Calculated properties

bare (-111) surface of monoclinic ZrO2, surface Zr atom (bonded to 6 O, and to Cl of the adsorbate; 1.3 Å below the adsorbate-free surface's top heavy atom; one of 4 alike) beside reacted WCl6 (split into Cl5W (on O and Zr) and Cl (on Zr)), θ = 0.75 nm⁻² by HSE06 ΔSCF on r2SCAN+rVV10 geometries (remark: its lab check passed, but had no case like this; other products may be lower; less sure for a transition metal in a compound) -> XPS chemical shift of Zr 3d5/2 from the substrate component 0.01 eV